With r2SCAN, we obtain for a Ga atom (with a share of the trapped electrons; neighbours O at 1.88, 1.90 and 1.92 Å; nearest metal Ga at 2.65 Å; 3.6 Å from the defect) at an O vacancy holding one H (charge -1; as H on metal; the missing O was bonded to 1 In and 2 Zn; nearest metals Zn at 1.9 Å, In at 2.2 Å, Zn at 2.4 Å, Ga at 3.0 Å and Zn at 3.5 Å) in non-crystalline InGaZnO$_4$ (remark: a learned potential made the glass; metals trap two of the electrons, and in HSE06 such forms are almost never as stable as charge +1) an additional s electron count in the atom's sphere compared with its defect-free value of 0.12.
With r2SCAN, we obtain for an In atom (with a share of the trapped electrons; neighbours O at 2.16, 2.27, 2.35 and 2.45 Å; nearest metal In at 2.91 Å; 2.9 Å from the defect) at interstitial H (charge -1; as a hydroxyl; nearest metals Zn at 2.4 Å, Ga at 2.9 Å, In at 2.9 Å, In at 2.9 Å and In at 3.0 Å) in amorphous multicomponent oxide with In, Ga and Zn cations in a mole ratio of 2:1:1 (remark: a learned potential made the glass; it may ionize in a larger cell; metals trap two of the electrons, and in HSE06 such forms are almost never as stable as charge +1) an additional s electron count in the atom's sphere compared with its defect-free value of 0.16.
Calculations on a Ga atom (with a share of the trapped electrons; neighbours O at 1.88, 2.01 and 2.04 Å; nearest metal Ga at 2.52 Å; 1.55 Å from the defect) at an O vacancy (charge 0; the missing O was bonded to 3 Ga; nearest metals Ga at 1.5 Å, Ga at 1.7 Å, Ga at 2.6 Å, Ga at 3.4 Å and Zn at 3.4 Å) in amorphous multicomponent oxide with In, Ga and Zn cations in a mole ratio of 1:2:1 with r2SCAN (remark: a learned potential made the glass) yield an additional s electron count in the atom's sphere compared with its defect-free value of 0.10.